Calculated properties

DLPNO-CCSD(T)/CBS//B3LYP-D4 plus ωB97M-V/SMD solvation gives the aqueous-phase Ge–Ge cleavage reaction of GeH2(GeH3)-GeH3 (a cluster model for Ge) with F⁻ (no further explicit waters, etchant at 1 mol/L, direct path with no adduct) (remark: this method missed its lab check; no saddle was found, so a constrained structure stands in for it; with so few waters the separated reactants lie too high, so the etchant seems too reactive) a Gibbs energy of the transition state relative to the separated reactants (Ge-F forms and Ge-Ge breaks, 25 °C) of 63.7 kJ/mol.
ωB97M-V/SMD//B3LYP-D4 predicts that the oxidation of the Ge–H bond in the Ge cluster model GeH(GeH3)2-H by Br2 in aqueous solution (one-step oxidation pathway at c_etchant = 1 M, model with 3 additional explicit H₂O) (remark: this method missed its lab check; no saddle was found, so a constrained structure stands in for it) has a Gibbs energy of the transition state relative to the separated reactants (Ge-Br forms, H-Br forms, Ge-H breaks and Br-Br breaks, 25 °C) of 30.9 kJ/mol.
PBE0-D3(BJ)/SMD//B3LYP-D4 gives the aqueous oxidation of the Ge-Si bond of GeH2(SiH3)-SiH3 (a cluster model of SiGe) by H2O2 with H3O⁺ (3 further explicit waters, etchant at 1 mol/L, its parts already together, one-step oxidation) (remark: this method missed its lab check) a Gibbs energy of the transition state relative to the separated reactants (Ge-O forms, Si-O forms, Ge-Si breaks, O-O breaks and 2 H transfers, 25 °C) of 121.0 kJ/mol.
PBE0-D3(BJ)/SMD//B3LYP-D4 gives the aqueous cleavage of the Si-Br bond of Si(SiH3)3-Br (a cluster model of silicon after a halogen's etch) by OH⁻ (6 further explicit waters, etchant at 1 mol/L, direct path with no adduct) (remark: this method missed its lab check; no saddle was found, so a constrained structure stands in for it) a Gibbs energy of the transition state relative to the separated reactants (Si-O forms, Si-Br breaks and 2 H transfers, 25 °C) of 33.6 kJ/mol.
PBE0-D3(BJ)/SMD//B3LYP-D4 gives acid hydrolysis of the Sn–O bond in the SnO cluster model Sn(OH)-OSnOH by aqueous H3O⁺ (microsolvated by 3 additional H2O, c(etchant) = 1 mol/L, bond hydrolysis) (remark: this method missed its lab check; no saddle was found, so a constrained structure stands in for it; includes the metal's uptake of water; the metal may hold too few waters; forms with a further bridge, which can be much lower, were left out) a Gibbs energy of the transition state relative to the separated reactants (Sn-O forms and Sn-O breaks, 25 °C) of -68.6 kJ/mol.
ωB97M-V/C-PCM//B3LYP-D4 gives the aqueous oxidation of the Ge-Ge bond of GeH3-GeH3 (a cluster model of germanium) by H2O2 with HCl (3 extra explicit H2O, preassociated etchant at 1 mol/L, concerted oxidation) (remark: this method missed its lab check; probably too high, as this functional overestimates saddles with a long O-O bond) a Gibbs energy of the transition state relative to the separated reactants (2 Ge-O bonds form, Ge-Ge breaks, O-O breaks and H transfer, 25 °C) of 151.8 kJ/mol.
r2SCAN-D4/SMD//B3LYP-D4 predicts that the aqueous oxidation of the Ge-Si bond of GeH(SiH3)2-SiH3 (a cluster model of SiGe) by peracetic acid (3 further explicit waters, etchant at 1 mol/L, one-step oxidation) (remark: this method missed its lab check) has a Gibbs energy of the transition state relative to the separated reactants (Ge-O forms, Si-O forms, Ge-Si breaks, O-O breaks and 4 H transfers, 25 °C) of 66.7 kJ/mol.
r2SCAN-D4/SMD//B3LYP-D4 predicts that acid hydrolysis of the Ta–O bond in the Ta2O5 cluster model TaO(OH)2-OTaO(OH)2 by aqueous H3O⁺ (microsolvated by 2 additional H2O, c(etchant) = 1 mol/L, bond hydrolysis) (remark: this method missed its lab check; no saddle was found, so a constrained structure stands in for it; includes the metal's uptake of water; the metal may hold too few waters; forms with a further bridge, which can be much lower, were left out) has a Gibbs energy of the transition state relative to the separated reactants (Ta-O breaks, 25 °C) of -25.6 kJ/mol.
ωB97M-V/C-PCM//B3LYP-D4 predicts that the aqueous oxidation of the Si-Si bond of SiH3-SiH3 (a cluster model of silicon) by H2O2 with H3O⁺ (3 extra explicit H2O, preassociated etchant at 1 mol/L, concerted oxidation) (remark: this method missed its lab check) has a Gibbs energy of the transition state relative to the separated reactants (2 Si-O bonds form, Si-Si breaks, O-O breaks and 2 H transfers, 25 °C) of 140.0 kJ/mol.
ωB97M-V/SMD//B3LYP-D4 gives acid hydrolysis of the Sn–O bond in the SnO2 cluster model Sn(OH)3-OSn(OH)3 by aqueous H3O⁺ (microsolvated by 2 additional H2O, c(etchant) = 1 mol/L, bond hydrolysis) (remark: this method missed its lab check; in ωB97M-V/SMD it lies below a neighboring minimum, so is no barrier from that side; includes the metal's uptake of water; the metal may hold too few waters; forms with a further bridge, which can be much lower, were left out) a Gibbs energy of the transition state relative to the separated reactants (Sn-O breaks, 25 °C) of -39.5 kJ/mol.